Simulation summary

compound  system  theory  remark  result
gaseous nPrSH  name: 1-propanethiol  ωB97M-V//ωB97X-D3(BJ)  -  ionization energy without geometry relaxation 9.19 eV; adiabatic IE 9.08 eV
gaseous GaCl2(StBu)  name: (tert-butanethiolato)dichlorogallium  r²SCAN-D4//ωB97X-D3(BJ)  not checked against measurements  ionization energy without geometry relaxation 9.29 eV; adiabatic IE 8.88 eV; adiabatic electron affinity (EA_a) 1.56 eV; VDE (anion) 2.69 eV
gaseous GeFI2  name: fluorodiiodogermyl radical  B2GP-PLYP-D3(BJ)//ωB97X-D3(BJ)  not checked against measurements  ionization energy without geometry relaxation 8.76 eV; adiabatic IE 8.01 eV; adiabatic electron affinity (EA_a) 3.72 eV
gaseous Al(vinyl)Cl2  name: dichloro(vinyl)aluminium  ωB97M-V//ωB97X-D3(BJ)  not checked against measurements  ionization energy without geometry relaxation 10.72 eV; adiabatic IE 9.79 eV; adiabatic electron affinity (EA_a) 0.75 eV; VDE (anion) 1.84 eV
gaseous PCl2(OiPr)  name: dichloro(isopropoxy)phosphine  PBE0-D3(BJ)//ωB97X-D3(BJ)  not checked against measurements  ionization energy without geometry relaxation 9.83 eV; adiabatic IE 8.90 eV; adiabatic electron affinity (EA_a) 0.88 eV; VDE (anion) 3.23 eV
gaseous B(CF3)3  name: tris(trifluoromethyl)borane  ωB97M-V//ωB97X-D3(BJ)  probably too low, as the hole spreads too widely  ionization energy without geometry relaxation 13.40 eV
gaseous BMe(NMe2)  name: (dimethylamido)(methyl)boron  CCSD(T)//ωB97X-D3(BJ)  not checked against measurements  ionization energy without geometry relaxation 6.97 eV; adiabatic IE 5.70 eV
gaseous AgS  name: silver monosulfide  CCSD(T)//ωB97X-D3(BJ)  not checked against measurements  ionization energy without geometry relaxation 8.43 eV; adiabatic IE 8.38 eV; EA (vertical) 2.03 eV; adiabatic electron affinity (EA_a) 2.04 eV; VDE (anion) 2.05 eV
gaseous HfF3Cl  name: chlorotrifluorohafnium  r²SCAN-D4//ωB97X-D3(BJ)  not checked against measurements  ionization energy without geometry relaxation 12.42 eV; adiabatic IE 12.04 eV; adiabatic electron affinity (EA_a) 0.65 eV; VDE (anion) 2.33 eV
gaseous V(NMe2)3  name: tris(dimethylamido)vanadium  r²SCAN-D4//ωB97X-D3(BJ)  not checked against measurements  ionization energy without geometry relaxation 6.23 eV; adiabatic IE 5.60 eV; adiabatic electron affinity (EA_a) 0.39 eV; VDE (anion) 1.11 eV
gaseous TiF3Cl  name: chlorotrifluorotitanium  CCSD(T)//ωB97X-D3(BJ)  -  ionization energy without geometry relaxation 12.71 eV
gaseous AsI  name: arsenic monoiodide  PBE0-D3(BJ)//ωB97X-D3(BJ)  not checked against measurements  ionization energy without geometry relaxation 8.50 eV; adiabatic IE 8.46 eV; adiabatic electron affinity (EA_a) 1.45 eV